clean anatase TiO2(101) surface, O atom (bonded to C) of intact adsorbed CO, at a coverage of 0.86/nm² by PBEsol ΔSCF on r²SCAN+rVV10 geometries (remark: not checked against measurements; less sure, as electrons probably drifted into a level that the hole pulls down) → O 1s core-level shift (CLS) from the line of O bound to C in gas-phase CO -1.62 eV
antipolar orthorhombic (Pbca) ZrO2 with Al on 6.25% of the cation sites, Si on 3.12% of the cation sites and compensating vacancies on 1.56% of the O sites, stress-free, one quasi-random Zr29Al2SiO63 cell by HSE06 on r²SCAN+rVV10 geometries (remark: not checked against measurements; the polar phase is strongly distorted) → highest occupied electronic level measured from that of the polar Pca2_1 structure, with energies lined up at the anions 0.10 eV, lowest unoccupied level relative to that of the polar Pca21 phase, aligned at the anions 0.07 eV
interstitial H in amorphous In-Hf-Zn oxide (In:Hf:Zn = 3:1:2), 145-atom sample no. 2 by r2SCAN (remark: a learned potential made the glass; the activation energy is too high, to judge by measurements on In-Ga-Zn oxides) → long-range diffusion barrier relative to the most stable site, q = +1 1.19 eV
Ge atom dissolved interstitially in amorphous Ni50Zr50, starting positions at the largest voids, after relaxation, mean over sites by r2SCAN (remark: a learned potential made the glass) → Q_B(Ge) at the TS of the lowest-E_a hop -0.90 e, Bader atomic volume of Ge at the saddle point of the lowest-barrier jump 19.5 Å^3, magnetic moment of Ge at the saddle point of the lowest-barrier hop 0 μB, nearest-neighbour distance of Ge at the saddle point of the lowest-barrier hop 2.29 Å
cubic trinickel silicide (space group Pm-3m), vanadium incorporated on the silicon sublattice, chemical potentials bounded by the elemental phases or spontaneous vacancy formation, competing compounds not considered by optB86b-vdW on r²SCAN geometries (remark: not checked against measurements) → defect formation energy of dissolved V, Ni-rich chemical potentials, bulk V reference -0.94 eV, defect formation energy of dissolved V, Si-rich chemical potentials, bulk V reference 0.86 eV
bare RuAl(110), ordered monolayer of the sulfonic acid C12H26O3S (R-SO3H → RSO3* + ½ H2, R = dodecyl), 3.19 molecules per nm², 2 per cell by rev-vdW-DF2 (remark: this kind of calculation missed its lab check; r2SCAN+rVV10's magnetism here may be an artefact; such changes were mostly too negative) → work function change upon coating -0.87 eV
a single Y adatom on Al(111) by RPBE (remark: the same calculation in r2SCAN+rVV10 missed its lab check on barriers) → hopping barrier along the easiest diffusion direction 0.124 eV
molybdenite (moly disulfide) (space group P63/mmc), Nb_Mo–N_S complex, 2H polytype, at the measured lattice, charge -1, Cs symmetry, local vibrational mode: the 4th highest of 4, mostly of atoms other than the defect's N, in a phonon gap by r2SCAN → fractional contribution to the mode kinetic energy from a Nb neighbour 2.03 Å away from the N of the defect 0.22, fractional contribution to the mode kinetic energy from a Mo neighbour 2.00 Å away from the N of the defect 0.20, fractional contribution to the mode kinetic energy from a Mo neighbour 2.01 Å away from the N of the defect 0.18